[HSE06 (relaxed in HSE06)] H at an interstitial site in amorphous In-Ga-Zn oxide (In:Ga:Zn = 4:2:3 at. ratio), simulation cell of 168 atoms, sample ID 6, Fermi level at the conduction band bottom, energies vs. ½H2 (remark: a learned potential made the glass; not checked against measurements; includes a lasting rearrangement of the glass): minimum formation energy across sites in the -1 charge state (O–H configuration with two electrons trapped nearby) = 0.23 eV
[DD-PBE0] H interstitial in amorphous Ga-Zn-O (Ga:Zn = 1:1), simulation cell of 162 atoms, sample ID 5, Fermi level at the conduction band bottom, energies vs. ½H2 (remark: a learned potential made the glass; not checked against measurements): formation energy of the most favorable site in the +1 charge state = 0.19 eV, minimum E_form over sites (q = -1, non-hydride structures omitted at q = -1) = -0.37 eV, minimum formation energy across sites in the -1 charge state (O–H configuration with two electrons trapped nearby) = -0.68 eV
[DFT (r2SCAN)] V_O in a-In-Ga-O (In:Ga = 1:1), simulation cell of 180 atoms, sample ID 7, Fermi level at the conduction band bottom, energies vs. ½O2 (remark: a learned potential made the glass; not checked against measurements; corrected for the glass's own relaxation): formation energy of the most favorable site in the +2 charge state = 1.80 eV
[hybrid DFT (HSE06)] H interstitial defect in amorphous In2O3, simulation cell of 180 atoms, sample ID 6, Fermi level at the conduction band bottom, energies vs. ½H2 (remark: a learned potential made the glass; not checked against measurements): formation energy of the most favorable site in the +1 charge state = -1.64 eV, minimum E_form over sites (q = -1, non-hydride structures omitted at q = -1) = 0.91 eV
[HISS] interstitial H in amorphous InGaZnO4 (cooled at 270 K/ps), 168-atom sample no. 1, Fermi level at the conduction band minimum, against ½H2 (remark: a learned potential made the glass; not checked against measurements): formation energy of the most favorable site in the +1 charge state = -0.65 eV, minimum E_form over sites (q = -1, non-hydride structures omitted at q = -1) = 0.30 eV, minimum formation energy across sites in the -1 charge state (O–H configuration with two electrons trapped nearby) = -0.10 eV
[HSE06 (relaxed in HSE06)] H at an interstitial site in amorphous In-Ga-Zn oxide (In:Ga:Zn = 1:1:4 at. ratio), average over samples, Fermi energy at the conduction band bottom, with respect to ½H2 (remark: a learned potential made the glass; not checked against measurements): formation energy of the most favorable site in the +1 charge state = -0.97 eV, minimum E_form over sites (q = -1, non-hydride structures omitted at q = -1) = 0.57 eV
[DFT (r2SCAN)] oxygen vacancy in amorphous indium–gallium–zinc oxide (In:Ga:Zn atomic ratio 1:2:1), simulation cell of 171 atoms, sample ID 8, Fermi level at the conduction band bottom, energies vs. ½O2 (remark: a learned potential made the glass; not checked against measurements; corrected for the glass's own relaxation): formation energy of the most favorable site in the +2 charge state = 2.46 eV
[hybrid DFT (HSE06)] oxygen vacancy in amorphous indium–gallium–zinc oxide (In:Ga:Zn atomic ratio 2:3:1), simulation cell of 174 atoms, sample ID 1, Fermi level at the conduction band bottom, energies vs. ½O2 (remark: a learned potential made the glass; not checked against measurements): formation energy of the most favorable site in the +2 charge state = 2.07 eV, formation energy of the most favorable site in the 0 charge state = 2.54 eV
[DD-PBE0] an O vacancy in amorphous In-Ga-Zn oxide (In:Ga:Zn = 1:1:2), 162-atom sample no. 8, Fermi level at the conduction band minimum, against ½O2 (remark: a learned potential made the glass; not checked against measurements): formation energy of the most favorable site in the +2 charge state = 3.35 eV, formation energy of the most favorable site in the 0 charge state = 2.53 eV
[hybrid DFT (HSE06)] H at an interstitial site in amorphous In-Ga-Zn oxide (In:Ga:Zn = 2:2:1 at. ratio), simulation cell of 168 atoms, sample ID 7, Fermi level at the conduction band bottom, energies vs. ½H2 (remark: a learned potential made the glass; not checked against measurements; includes a lasting rearrangement of the glass): minimum formation energy across sites in the -1 charge state (O–H configuration with two electrons trapped nearby) = 0.00 eV
[DFT (r2SCAN)] interstitial H in amorphous In-Ga-Zn oxide (In:Ga:Zn = 3:1:2), 168-atom sample no. 3, Fermi level at the conduction band minimum, against ½H2 (remark: a learned potential made the glass; not checked against measurements): formation energy of the most favorable site in the +1 charge state = -1.36 eV, minimum E_form over sites (q = -1, non-hydride structures omitted at q = -1) = 0.87 eV
[DD-PBE0] oxygen vacancy in amorphous indium–gallium–zinc oxide (In:Ga:Zn atomic ratio 2:1:1), simulation cell of 171 atoms, sample ID 5, Fermi level at the conduction band bottom, energies vs. ½O2 (remark: a learned potential made the glass; not checked against measurements): formation energy of the most favorable site in the 0 charge state = 1.81 eV